Calculated properties

[GGA-PBEsol] RbTl4AgO2S (P4/mmm) (remark: doubtful: the cell and its end members may not have kept one structure): excess enthalpy over a mechanical mixture of P4/mmm Rb5AgO2S and P4/mmm Tl5AgO2S = 3.631 meV per atom
[r²SCAN] Rb3Tl2AgO2S (No. 115) (remark: doubtful: the cell and its end members may not have kept one structure): excess enthalpy over a mechanical mixture of P4/mmm Rb5AgO2S and P4/mmm Tl5AgO2S = -11.86 meV per atom